Relaxed structures from a DFT study of Ti on Ta's site in a stack of amorphous Ta2O5 between TiN(001) electrodes with 5.2 more O per nm²

They can include metastable forms and reference structures, such as a clean host or a free molecule. Learned potentials proposed many of the starting structures, and made any amorphous part.

A periodic cell (N65O112Ta39Ti66), relaxed in r2SCAN:
282
Lattice="10.79 0 0 0 10.79 0 -1.1909 1.031 29.9205" pbc="T T T"
Ti 9.665 1.369 0.047
Ti 10.462 7.927 0.027
Ti 7.984 9.64 -0.002
Ti 7.141 2.93 0.102
Ti 0.62 3.808 0.106
Ti 6.364 7.16 0.097
Ti 1.344 10.451 0.116
N 2.627 4.232 0.229
N 7.576 0.89 0.314
N 0.982 1.744 0.302
N 5.078 2.543 0.272
N 9.243 3.361 0.315
N 6.784 5.029 0.296
N 0.114 5.9 0.265
N 4.243 6.747 0.269
N 8.42 7.531 0.256
N 1.809 8.404 0.296
N 5.955 9.236 0.292
N 10.083 10.035 0.31
N 3.432 0.11 0.396
Ti 5.521 0.496 0.403
N 5.52 0.499 2.342
N 9.675 1.326 2.34
N 7.171 2.978 2.319
N 0.546 3.822 2.305
Ti 2.628 4.227 2.332
N 4.686 4.651 2.313
Ti 6.77 5.068 2.336
N 8.84 5.47 2.332
Ti 0.122 5.895 2.329
N 2.196 6.305 2.32
Ti 4.251 6.707 2.318
N 6.346 7.126 2.303
Ti 8.43 7.535 2.343
N 10.498 7.958 2.312
Ti 1.804 8.369 2.342
N 3.861 8.796 2.345
N 8.01 9.618 2.33
N 1.358 10.452 2.319
Ti 3.395 0.089 2.404
Ti 7.645 0.904 2.4
Ti 0.966 1.75 2.367
N 3.027 2.166 2.376
Ti 5.063 2.622 2.383
Ti 9.25 3.413 2.357
Ti 5.931 9.159 2.388
Ti 10.088 10.029 2.357
Ti 5.526 0.495 4.44
N 0.119 5.889 4.447
Ti 6.351 7.132 4.448
N 7.599 0.911 4.5
Ti 9.663 1.334 4.478
N 0.955 1.742 4.476
Ti 3.036 2.164 4.503
N 5.105 2.575 4.492
Ti 7.177 2.99 4.471
N 9.253 3.403 4.475
Ti 0.538 3.827 4.463
N 2.618 4.232 4.454
Ti 4.689 4.646 4.471
N 6.763 5.059 4.484
Ti 8.838 5.467 4.465
Ti 2.195 6.302 4.485
N 4.275 6.717 4.457
N 8.419 7.545 4.466
Ti 10.489 7.952 4.477
N 1.78 8.378 4.452
Ti 3.859 8.788 4.488
N 5.936 9.205 4.479
Ti 8.01 9.626 4.47
N 10.079 10.042 4.474
Ti 1.365 10.452 4.458
N 3.442 10.871 4.496
Ti 1.781 8.406 6.546
N 5.528 0.499 6.599
Ti 7.601 0.909 6.609
N 9.666 1.333 6.638
Ti 0.949 1.715 6.584
Ti 5.13 2.581 6.62
N 7.183 2.991 6.648
Ti 9.235 3.407 6.604
N 0.539 3.816 6.594
Ti 2.637 4.21 6.577
N 4.701 4.638 6.626
Ti 6.773 5.075 6.628
N 8.828 5.48 6.598
Ti 0.086 5.886 6.554
N 2.198 6.299 6.611
Ti 4.311 6.686 6.569
N 6.345 7.13 6.608
Ti 8.384 7.537 6.603
N 10.485 7.969 6.602
N 3.859 8.788 6.601
Ti 5.946 9.212 6.593
N 8.008 9.629 6.621
Ti 10.073 10.063 6.58
N 1.365 10.454 6.597
Ti 3.444 10.892 6.592
N 3.039 2.153 6.659
N 0.987 1.729 8.632
N 9.267 3.433 8.625
N 2.619 4.205 8.604
N 0.104 5.897 8.613
N 8.399 7.547 8.648
N 1.763 8.361 8.59
N 5.919 9.21 8.606
N 3.44 10.882 8.63
N 7.613 0.916 8.714
N 5.129 2.558 8.686
N 6.764 5.087 8.73
N 4.267 6.698 8.652
Ti -0.265 7.983 8.74
N 10.073 10.068 8.672
Ti 0.536 3.847 8.797
Ti 2.191 6.297 8.767
Ti 3.833 8.745 8.755
Ti 3.023 2.136 8.881
Ti 7.237 3.01 8.939
Ti 5.514 0.48 9.021
Ti 9.706 1.321 8.98
Ti 4.656 4.611 9.023
Ti 6.298 7.153 9.043
Ti 8.003 9.633 8.983
Ti 1.366 10.457 8.993
Ti 8.85 5.55 9.128
O 0.565 3.781 10.575
O -0.305 7.987 10.577
O 3.639 8.829 10.558
O 7.548 3.149 10.727
O 2.167 6.129 10.655
O 1.651 10.495 10.712
O 5.205 11.058 10.728
O 10.026 1.488 10.781
O 4.359 4.352 10.761
O 6.172 7.457 10.788
O 7.754 9.521 10.751
O 3.172 1.928 10.916
O 8.992 5.835 10.889
Ti 3.472 10.386 11.385
Ta 0.198 2.575 12.027
Ta 9.835 7.232 12.109
Ta 6.656 8.784 12.206
Ta 3.921 3.1 12.264
O 5.735 2.73 12.431
Ta 2.161 5.676 12.408
Ta 7.522 3.445 12.6
O 1.934 3.676 12.643
O 9.544 3.45 12.74
O 4.767 9.502 12.663
O 8.141 7.744 12.845
O 0.337 6.03 12.868
O 2.873 7.245 13.046
O -0.118 8.75 12.987
O 0.811 1.13 13.115
O 6.929 5.103 13.193
O 2.548 10.005 13.174
O 7.078 10.353 13.225
O 4.022 4.941 13.26
O 5.61 7.54 13.598
O 3.787 2.005 13.949
Ta 0.659 10.15 13.931
O 7.711 2.236 14.04
Ta 3.747 8.614 14.078
O 9.533 10.78 14.108
Ta 5.562 5.778 14.473
Ta 7.869 11.255 14.7
O 1.669 8.5 14.928
O 5.558 3.937 15.298
O 4.173 6.85 15.43
O 4.223 9.736 15.545
Ta 4.524 2.396 15.604
O 5.97 1.021 15.701
O 7.01 6.296 15.752
O 9.692 7.913 15.784
O 7.224 9.665 15.769
O 0.539 10.507 15.828
O 3.035 3.466 16.14
O 0.958 5.789 16.206
Ta 0.802 7.623 16.442
O 8.863 1.041 16.501
Ta 7.938 8.044 16.493
O 0.529 2.698 16.612
Ta 5.358 10.289 17.036
Ta 0.069 1.019 17.129
O 5.736 8.358 17.205
O 4.136 1.306 17.309
Ta 1.745 4.27 17.277
O 2.506 7.978 17.313
O 7.612 3.291 17.464
O 5.306 5.419 17.498
Ta 4.121 6.985 17.511
Ta 7.097 5.096 17.741
O 8.366 6.531 17.853
O 2.892 5.542 17.983
O 8.497 8.974 17.999
O 0.085 7.78 18.248
O 6.707 11.139 18.209
O 1.535 11.244 18.204
Ta 8.053 1.624 18.31
O 4.098 10.059 18.609
O 2.477 2.945 18.736
O 9.841 1.158 18.773
O 0.443 4.393 18.75
Ta 3.107 1.068 19.12
O 4.532 7.501 19.246
Ta 9.324 7.766 19.375
O 6.999 5.083 19.552
O 7.976 2.401 20.059
O 7.374 7.942 20.166
O 4.65 1.296 20.326
Ta 1.187 3.605 20.288
Ta 3.641 8.82 20.31
O 9.186 6.265 20.451
O 2.533 10.402 20.641
O 1.864 1.815 20.742
O 9.624 9.052 20.796
O 2.384 4.799 20.951
O 2.714 7.473 21.142
O 7.067 10.63 21.118
O -0.468 3.42 21.217
Ta 7.208 6.281 21.191
O 5.33 5.977 21.39
O 4.83 9.236 21.621
Ta 8.495 3.07 21.79
Ta 8.057 9.227 21.847
Ta 5.619 0.881 21.952
O 7.924 4.763 22.23
Ta 3.559 5.906 22.163
O 6.672 2.308 22.319
Ta 2.058 11.515 22.431
O 7.442 7.584 22.642
O 3.973 1.435 22.911
O 3.979 4.328 23.139
O 0.403 11.041 23.072
O 1.806 5.936 23.226
O 9.137 2.141 23.302
O 1.798 2.425 23.321
O 8.774 10.101 23.326
O 4.196 7.271 23.393
O 2.841 9.959 23.431
O 5.824 10.402 23.512
Ta 4.446 9.118 23.758
Ta 3.334 2.952 24.348
Ta 9.687 11.473 24.397
Ta 1.387 5.897 24.975
O 0.465 7.624 25.02
O 5.155 3.051 25.282
O 2.438 4.247 25.348
O -0.255 5.048 25.461
O 0.285 1.364 25.566
O 4.62 8.746 25.606
O 3.012 1.462 25.676
O 8.348 1.225 25.763
O 7.864 4.268 25.877
O 9.569 9.991 25.868
O 5.497 5.929 25.981
O 2.663 6.868 26.027
O 1.332 9.838 26.32
Ta 6.08 4.181 26.37
O 9.217 7.213 26.424
Ta -0.064 8.569 26.536
Ta 9.161 5.426 26.737
Ta 4.343 7.203 26.741
Ta 1.674 11.678 26.823
Ta 8.8 11.2 27.416
O 1.893 2.524 28.049
O 5.851 3.744 28.141
O 3.702 5.871 28.14
O 7.642 6.011 28.075
O 0.8 7.628 28.055
O 7.087 10.716 28.117
O -0.068 11.47 28.142
O 8.555 2.198 28.204
O -0.631 4.837 28.194
O 5.048 8.163 28.203
O 9.371 9.259 28.162
O 2.726 10.55 28.197
Ti 1.862 3.072 29.723
Ti 7.622 6.401 29.784
Ti 1.014 7.413 29.818
Ti 2.695 9.939 29.834
Ti 3.487 5.672 29.869

A periodic cell (N65O112Ta39Ti66), relaxed in r2SCAN:
282
Lattice="10.79 0 0 0 10.79 0 -1.1909 1.031 29.9205" pbc="T T T"
Ti 9.666 1.374 0.046
Ti 10.463 7.934 0.027
Ti 7.985 9.646 -0.002
Ti 7.142 2.936 0.101
Ti 0.621 3.814 0.107
Ti 6.364 7.167 0.096
Ti 1.344 10.457 0.116
N 2.627 4.238 0.232
N 7.577 0.897 0.315
N 0.983 1.75 0.303
N 5.078 2.549 0.275
N 9.243 3.367 0.316
N 6.785 5.034 0.298
N 0.115 5.906 0.266
N 4.244 6.753 0.27
N 8.42 7.537 0.257
N 1.809 8.41 0.297
N 5.956 9.242 0.292
N 10.084 10.041 0.312
N 3.433 0.117 0.397
Ti 5.523 0.503 0.405
N 5.522 0.505 2.343
N 9.677 1.333 2.341
N 7.172 2.985 2.32
N 0.548 3.828 2.307
Ti 2.628 4.232 2.333
N 4.687 4.657 2.316
Ti 6.772 5.074 2.337
N 8.841 5.476 2.334
Ti 0.123 5.902 2.33
N 2.197 6.311 2.321
Ti 4.253 6.714 2.319
N 6.348 7.132 2.304
Ti 8.431 7.541 2.343
N 10.499 7.964 2.313
Ti 1.806 8.376 2.342
N 3.862 8.802 2.346
N 8.011 9.624 2.331
N 1.36 10.458 2.321
Ti 3.396 0.096 2.405
Ti 7.646 0.911 2.401
Ti 0.967 1.756 2.369
N 3.029 2.173 2.383
Ti 5.064 2.628 2.385
Ti 9.251 3.419 2.359
Ti 5.933 9.166 2.388
Ti 10.089 10.035 2.358
Ti 5.529 0.501 4.441
N 0.12 5.895 4.448
Ti 6.353 7.138 4.449
N 7.601 0.917 4.501
Ti 9.665 1.34 4.479
N 0.956 1.748 4.477
Ti 3.038 2.17 4.513
N 5.107 2.582 4.493
Ti 7.179 2.997 4.473
N 9.255 3.409 4.477
Ti 0.539 3.834 4.465
N 2.619 4.239 4.455
Ti 4.691 4.653 4.472
N 6.764 5.065 4.485
Ti 8.839 5.474 4.466
Ti 2.196 6.308 4.486
N 4.276 6.724 4.459
N 8.42 7.552 4.466
Ti 10.489 7.958 4.478
N 1.782 8.384 4.452
Ti 3.861 8.794 4.488
N 5.938 9.211 4.48
Ti 8.012 9.632 4.471
N 10.081 10.049 4.475
Ti 1.366 10.457 4.458
N 3.444 10.877 4.497
Ti 1.783 8.412 6.546
N 5.531 0.505 6.599
Ti 7.604 0.915 6.612
N 9.667 1.339 6.64
Ti 0.947 1.72 6.584
Ti 5.137 2.589 6.62
Ti 9.236 3.415 6.606
N 0.541 3.822 6.595
Ti 2.639 4.221 6.577
N 4.703 4.645 6.627
Ti 6.773 5.082 6.632
N 8.83 5.487 6.599
Ti 0.087 5.892 6.555
N 2.199 6.306 6.61
Ti 4.314 6.694 6.571
N 6.347 7.136 6.609
Ti 8.385 7.543 6.605
N 10.486 7.976 6.602
N 3.861 8.794 6.601
Ti 5.948 9.218 6.595
N 8.01 9.635 6.621
Ti 10.075 10.069 6.581
N 1.367 10.46 6.596
Ti 3.448 10.892 6.591
N 3.041 2.159 6.667
N 7.186 2.998 6.651
N 0.987 1.735 8.633
N 9.272 3.44 8.628
N 2.621 4.216 8.605
N 0.106 5.904 8.614
N 8.401 7.553 8.649
N 1.765 8.369 8.589
N 5.923 9.215 8.606
N 3.445 10.885 8.63
N 7.617 0.923 8.715
N 5.132 2.568 8.692
N 6.764 5.093 8.735
N 4.269 6.704 8.655
Ti -0.263 7.989 8.74
N 10.075 10.075 8.673
Ti 3.028 2.138 8.829
Ti 0.54 3.854 8.799
Ti 2.194 6.304 8.765
Ti 3.835 8.755 8.762
Ti 7.237 3.019 8.943
Ti 5.52 0.485 9.023
Ti 9.71 1.329 8.982
Ti 4.65 4.614 9.036
Ti 6.299 7.158 9.047
Ti 8.007 9.638 8.986
Ti 1.367 10.462 8.997
Ti 8.855 5.556 9.132
O 0.582 3.787 10.578
O -0.304 7.997 10.577
O 3.642 8.846 10.559
O 7.552 3.159 10.729
O 2.167 6.148 10.65
O 1.651 10.498 10.714
O 5.222 11.055 10.728
O 10.029 1.498 10.785
O 4.333 4.359 10.776
O 6.174 7.463 10.79
O 7.761 9.525 10.751
O 3.191 1.892 10.946
O 9 5.841 10.891
Ti 3.475 10.407 11.391
Ta 0.202 2.584 12.029
Ta 9.845 7.241 12.111
Ta 6.66 8.793 12.21
Ta 3.915 3.081 12.262
O 5.739 2.742 12.432
Ta 2.176 5.688 12.401
Ta 7.524 3.454 12.604
O 1.952 3.689 12.649
O 9.55 3.461 12.739
O 4.771 9.511 12.663
O 8.15 7.753 12.844
O 0.355 6.038 12.863
O 2.887 7.256 13.037
O -0.106 8.756 12.986
O 0.817 1.144 13.12
O 6.939 5.114 13.199
O 2.556 10.022 13.175
O 7.084 10.361 13.222
O 4.046 4.96 13.282
O 5.622 7.551 13.602
Ta 0.666 10.16 13.931
O 3.797 2.015 13.962
O 7.72 2.24 14.039
Ta 3.752 8.627 14.083
O 9.54 10.784 14.103
Ta 5.541 5.776 14.454
Ta 7.877 11.259 14.701
O 1.683 8.511 14.923
O 5.584 3.944 15.309
O 4.177 6.867 15.43
O 4.234 9.751 15.543
Ta 4.542 2.408 15.614
O 5.984 1.029 15.705
O 7.014 6.298 15.767
O 9.704 7.916 15.774
O 7.234 9.666 15.762
O 0.546 10.513 15.826
O 3.058 3.487 16.149
O 0.971 5.797 16.198
Ta 0.812 7.63 16.438
O 8.873 1.046 16.497
Ta 7.95 8.041 16.482
O 0.547 2.706 16.597
Ta 5.367 10.295 17.04
Ta 0.078 1.033 17.123
O 5.738 8.369 17.206
O 4.148 1.319 17.314
Ta 1.756 4.282 17.279
O 2.512 7.99 17.311
O 7.614 3.299 17.454
O 5.294 5.423 17.494
Ta 4.127 6.996 17.511
Ta 7.094 5.108 17.703
O 8.38 6.532 17.844
O 2.888 5.56 17.994
O 8.506 8.972 17.991
O 0.094 7.778 18.242
O 6.72 11.143 18.209
O 1.541 11.251 18.199
Ta 8.058 1.638 18.304
O 4.101 10.067 18.607
O 2.481 2.952 18.736
O 0.441 4.392 18.742
O 9.853 1.193 18.767
Ta 3.11 1.077 19.118
O 4.539 7.513 19.247
Ta 9.329 7.762 19.365
O 6.995 5.105 19.521
O 7.966 2.403 20.056
O 7.378 7.945 20.155
O 4.649 1.292 20.329
Ta 1.178 3.606 20.285
Ta 3.639 8.828 20.306
O 9.186 6.262 20.444
O 2.525 10.405 20.635
O 1.863 1.82 20.738
O 9.633 9.046 20.789
O 2.372 4.802 20.952
O 2.716 7.476 21.136
O 7.068 10.62 21.124
O -0.476 3.416 21.213
Ta 7.203 6.276 21.166
O 5.323 5.974 21.38
O 4.821 9.255 21.621
Ta 8.486 3.066 21.787
Ta 8.066 9.217 21.841
Ta 5.616 0.866 21.954
O 7.911 4.758 22.214
Ta 3.556 5.907 22.155
O 6.67 2.295 22.321
Ta 2.053 11.515 22.425
O 7.444 7.577 22.627
O 3.966 1.432 22.909
O 3.974 4.328 23.133
O 0.397 11.043 23.067
O 1.804 5.941 23.224
O 9.133 2.141 23.304
O 1.792 2.425 23.317
O 8.773 10.095 23.327
O 4.196 7.272 23.386
O 2.829 9.957 23.427
O 5.813 10.401 23.524
Ta 4.434 9.118 23.76
Ta 3.33 2.951 24.339
Ta 9.684 11.471 24.391
Ta 1.383 5.895 24.972
O 0.464 7.625 25.02
O 5.151 3.055 25.281
O 2.43 4.244 25.34
O -0.262 5.049 25.458
O 0.283 1.363 25.564
O 4.602 8.747 25.609
O 3.01 1.462 25.673
O 8.345 1.225 25.762
O 7.858 4.272 25.879
O 9.569 9.992 25.869
O 5.492 5.933 25.983
O 2.658 6.859 26.029
O 1.333 9.84 26.32
Ta 6.075 4.184 26.368
O 9.216 7.215 26.427
Ta -0.065 8.571 26.535
Ta 9.158 5.428 26.737
Ta 4.336 7.203 26.743
Ta 1.672 11.68 26.819
Ta 8.8 11.204 27.415
O 1.894 2.529 28.047
O 5.847 3.748 28.141
O 3.698 5.873 28.144
O 7.641 6.016 28.078
O 0.801 7.632 28.056
O 7.087 10.722 28.119
O -0.068 11.475 28.143
O 8.556 2.203 28.204
O -0.63 4.842 28.195
O 5.047 8.165 28.204
O 9.37 9.263 28.164
O 2.725 10.555 28.197
Ti 1.863 3.076 29.719
Ti 7.622 6.406 29.785
Ti 1.015 7.419 29.819
Ti 2.695 9.945 29.834
Ti 3.487 5.678 29.874
